{"formula": "NbAuAl2", "sg": "P4/mmm", "xc": "DFT-r2SCAN", "formation energy per atom [eV atom⁻¹]": -0.32}
{"formula": "SbS", "sg": "Pbcn, no. 60", "xc": "r²SCAN+D4", "net spin moment [μ_B/atom]": 0.00}
{"formula": "ZrSe₂", "sg": "P3̄m1, no. 164", "case": "Ta on the Zr site", "xc": "the study of a defect in HSE06 (in r²SCAN+rVV10's lattice)", "donor level below the CBM (HSE06) [eV]": 0.22, "HSE06 ionization energy of the deepest defect level, measured from the nearer band edge [eV]": 0.22}
{"formula": "MnFeGa", "sg": "P6₃/mmc, no. 194", "xc": "DFT-r2SCAN", "maximum on-site magnetic moment [Bohr magnetons]": 3.49, "saturation magnetization [T]": 1.75, "absolute value of the spin polarization at E_F [%]": 70, "energy change from FM to the most stable non-FM ordering [meV per magnetic atom]": 29}
{"formula": "NbTeSe", "sg": "P3m1", "case": "(0001) surface", "xc": "r²SCAN+D4", "γ_surf [J/m2]": 0.17}
{"formula": "ScHf4TaGe4", "sg": "P4/m", "xc": "DFT-PBEsol", "formation energy per atom [eV atom⁻¹]": -0.73}
{"formula": "Ho2TeSe2", "sg": "Fddd", "xc": "r²SCAN+rVV10", "shear modulus G [GPa]": 28, "Young's modulus [GPa]": 69}
{"formula": "Cd₄TeS₃", "sg": "Pmn2₁, no. 31", "xc": "r²SCAN+rVV10", "flatness of the equilibrium crystal habit": 1.037, "Wulff area fraction of the main facet family [%]": 24, "area-weighted mean surface energy from the Wulff construction [J/m2]": 0.53, "nanoparticle formation energy (size 5 nm) [eV atom⁻¹]": -0.586}
{"formula": "Cs₂CdSe₂", "sg": "Ibam, no. 72", "xc": "rev-vdW-DF2", "V/N [Å3/atom]": 38.2}
{"formula": "Co₂₃Rh₂₄PdAs₂₄", "sg": "Pm, no. 6", "xc": "DFT-r2SCAN", "incompressibility [GPa]": 200}
{"formula": "LuCuAl", "sg": "Imma, no. 74", "xc": "DFT-r2SCAN", "lowest energy change on exchanging the positions of two dissimilar atoms [eV]": 0.03}
{"formula": "Y₄ZrN₅", "sg": "I4/m, no. 87", "case": "(001) face", "xc": "RPBE", "RPBE molecular adsorption energy of NH₃ [eV]": -0.41}